compound; system; functional; remark; Cl 2p3/2 BE shift (reference: Cl attached to Si in SiH2Cl2 vapor) [eV]; initial-state contribution to the chlorine 2p3/2 chemical shift from chlorine bonded to silicon in SiH2Cl2 vapour [eV]; Cl 2p3/2 core-level shift minus its initial-state part, relative to Cl bonded to Si in gas-phase SiH2Cl2 [eV]
bare Si(111), with adatoms and rest atoms (2×2); "Cl atom (in ClH2Si; bonded to Si) of reacted SiH2Cl2 (split into ClH2Si (on Si) and Cl (on Si)), coverage 0.65 per nm²"; r²SCAN ΔSCF on r²SCAN+rVV10 geometries; "not checked against measurements; the real surface's full reconstruction is left out; other products may be lower"; -2.01; -0.12; -1.89